| Formula | Symmetry | System | Functional | Remark | Formation energy [eV] |
|---|---|---|---|---|---|
| In4PAs3 | R3m | neutral In vacancy (site 3 of 4), 32-atom cell, from the pure elements | AM05 | doubtful: it includes the strain energy of another functional's geometry | 3.86 |
| W<sub>2</sub>Se<sub>3</sub>Te | P3m1 | neutral W<sub>Se</sub> (site 3 of 3), 24-atom supercell, referenced to the pure elements | rev-vdW-DF2 | - | 5.33 |
| Nb<sub>2</sub>C | P-3m1 | neutral Va<sub>Nb</sub>, supercell size: 27 atoms, chemical potential limit: C-rich | DFT-PBE | - | 3.74 |
| MgZnO<sub>2</sub> | P3m1 | neutral Mg<sub>Zn</sub>, 36-atom supercell, referenced to the pure elements | PBE+D3(BJ) | doubtful: it includes the strain energy of another functional's geometry | -2.41 |
| SbTaS<sub>2</sub>Se<sub>2</sub> | P-6m2 | neutral S<sub>Se</sub>, 24-atom supercell, referenced to the pure elements | rev-vdW-DF2 | doubtful: it includes the strain energy of another functional's geometry | -0.65 |
| In<sub>2</sub>PAs | Pm | neutral P<sub>In</sub> (site 6 of 6), 24-atom supercell, referenced to the pure elements | DFT-PBE | doubtful: it includes the strain energy of another functional's geometry | 1.78 |
| Ga6P3Sb2As | P1 | neutral Sb vacancy, 48-atom cell, from the pure elements | PBE+D3(BJ) | doubtful: it includes the strain energy of another functional's geometry | 1.83 |
| Li<sub>4</sub>Mg<sub>3</sub>Cd | R-3m | neutral Va<sub>Mg</sub> (8-fold site), 32-atom supercell, referenced to the pure elements | PET-MAD-S 1.6 (machine-learned potential) | - | 0.75 |
| InGa<sub>2</sub>AlP<sub>4</sub> | P-4m2 | neutral Ga<sub>In</sub>, 32-atom supercell, referenced to the pure elements | MACE-MPA-0 (machine-learned potential) | - | -0.40 |
| YPtIn | P31m | neutral Va<sub>Pt</sub> (next to 3 In and 6 Y), 27-atom supercell, referenced to the pure elements | DFT-PBEsol | - | 2.69 |
| TaWMoP3 | P3m1 | neutral Ta interstitial, 24-atom cell, from the pure elements | PET-OMat-S (machine-learned potential) | - | 6.43 |
| HfSSe | - | neutral Va<sub>Hf</sub> (next to 4 S and 2 Se) in a sheet, 27-atom supercell, referenced to the pure elements | DFT-PBE | doubtful: it includes the strain energy of another functional's geometry | 6.82 |
| MnSe | R-3m | neutral Va<sub>Mn</sub>, supercell size: 28 atoms, chemical potential limit: Mn-rich | PET-OMat-S (machine-learned potential) | - | -0.42 |
| MgCdZnO<sub>3</sub> | P3m1 | neutral Va<sub>Cd</sub> (site 1 of 2), 36-atom supercell, referenced to the pure elements | r²SCAN+D3(BJ) | doubtful: it includes the strain energy of another functional's geometry | 5.70 |
| SnSi<sub>3</sub>Ge<sub>4</sub> | Pmm2 | neutral Si<sub>Sn</sub>, 32-atom supercell, referenced to the pure elements | DFT-PBEsol | - | -0.09 |
| CsRb<sub>3</sub>H<sub>4</sub> | Pm-3m | neutral Va<sub>Rb</sub>, 32-atom supercell, referenced to the pure elements | DFT-PBEsol | - | 2.65 |
| TaNb<sub>3</sub>S<sub>4</sub>Se<sub>4</sub> | P3m1 | neutral Va<sub>Nb</sub> (site 1 of 3), 36-atom supercell, referenced to the pure elements | PBE+D3(BJ) | - | 5.51 |
| Sr<sub>4</sub>Se<sub>3</sub>S | Pm-3m | neutral Va<sub>S</sub>, 32-atom supercell, referenced to the pure elements | DFT-r2SCAN | - | 5.29 |
| SiO<sub>2</sub> | P6<sub>3</sub>22 | neutral Va<sub>O</sub> (site 2 of 2), supercell size: 36 atoms, chemical potential limit: Si-rich | PBEsol+D3(BJ) | doubtful: it includes the strain energy of another functional's geometry | 1.08 |
| Cd<sub>3</sub>ZnSSe<sub>3</sub> | R3m | neutral Va<sub>Zn</sub>, 32-atom supercell, referenced to the pure elements | DFT-PBE | - | 3.53 |
| MgCd4STe4 | Cm | neutral Te vacancy (site 2 of 4), 30-atom cell, from the pure elements | PBE+D3(BJ) | doubtful: it includes the strain energy of another functional's geometry | 2.78 |
| CdCaO<sub>2</sub> | P-4m2 | neutral Li<sub>i</sub>, 32-atom supercell, referenced to the pure elements | DFT-PBEsol | - | -1.32 |
| GeSb<sub>2</sub>Se<sub>2</sub>Te<sub>2</sub> | - | neutral Ge<sub>Sb</sub> (next to 6 Te) in a sheet, 28-atom supercell, referenced to the pure elements | MACE-MPA-0+D3(BJ) (machine-learned potential) | - | -0.13 |
| Ge<sub>3</sub>Si<sub>3</sub>N<sub>8</sub> | Imm2 | neutral O<sub>i</sub>, 28-atom supercell, referenced to the pure elements | MACE-MPA-0 (machine-learned potential) | - | 2.41 |
| YSc<sub>3</sub>InN<sub>5</sub> | Cm | neutral Va<sub>Sc</sub> (site 1 of 3), 30-atom supercell, referenced to the pure elements | DFT-PBEsol | - | 9.43 |
| Zn<sub>3</sub>SSe<sub>2</sub> | P6<sub>3</sub>mc | neutral Va<sub>Zn</sub> (next to 4 Se), 36-atom supercell, referenced to the pure elements | PBE+D3(BJ) | - | 3.16 |
| BaAgBi | P6<sub>3</sub>/mmc | neutral H<sub>i</sub>, 24-atom supercell, referenced to the pure elements | r²SCAN+D3(BJ) | - | 0.54 |
| Hf<sub>8</sub>N<sub>5</sub> | P-4m2 | neutral Va<sub>N</sub> (site 1 of 4), supercell size: 26 atoms, chemical potential limit: N-rich | DFT-r2SCAN | - | 4.16 |
| Si2CGe | P3m1 | neutral Ge vacancy (site 1 of 2), 32-atom cell, from the pure elements | DFT-PBEsol | doubtful | -1.38 |
| Ga<sub>5</sub>AlP<sub>6</sub> | Pm | neutral Va<sub>Ga</sub> (site 5 of 5), 24-atom supercell, referenced to the pure elements | DFT-PBE | doubtful: it includes the strain energy of another functional's geometry | 3.82 |
| 2H-WTe<sub>2</sub> | - | neutral Va<sub>Te</sub>, supercell size: 24 atoms, chemical potential limit: Te-rich | rev-vdW-DF2 | - | 2.84 |
| ScAuGe | P63mc | neutral Sc-on-Ge antisite, 36-atom cell, from the pure elements | DFT-r2SCAN | - | 1.84 |